formula; space group; method; remark; top optical phonon [cm⁻¹]
PdZnAl4; No. 97; PET-OMAD-S (machine-learned potential); without LO-TO splitting; 313
Ba2ScCAs; No. 187; PET-OMat-S (machine-learned potential); without LO-TO splitting; 267
MnFeNi; No. 47; MEAM (force field); without LO-TO splitting; 247
NiPtGeSi; No. 31; DFT (PBE); without LO-TO splitting; 431
VTaC2; P4/mmm; DFT (PBE); without LO-TO splitting; 674
TiVSi4; No. 11; PET-OMat-S (machine-learned potential); without LO-TO splitting; 447
TiMoN; No. 156; PET-OMat-S (machine-learned potential); without LO-TO splitting; 577
PtNiSi; I-4m2; PET-OMat-S (machine-learned potential); without LO-TO splitting; 356
Fe2InSb; P21; PET-OMat-S (machine-learned potential); without LO-TO splitting; 222
In2GaPAs2; No. 44; MACE-MPA-0 (machine-learned potential); without LO-TO splitting; 307
Ga3PAsSb; No. 44; DFT (PBE); without LO-TO splitting; 319
InGaSSe; No. 160; PBE+D3(BJ); without LO-TO splitting; 293
YSc2AlN4; No. 8; PET-OMAD-S (machine-learned potential); without LO-TO splitting; 652
HfZr2CN2; No. 44; PET-OMAD-S (machine-learned potential); without LO-TO splitting; 605
ordered MoAs0.5P0.5; No. 26; PET-OMat-S (machine-learned potential); without LO-TO splitting; 374
BaHfZn2; No. 123; DFT (PBE); without LO-TO splitting; 149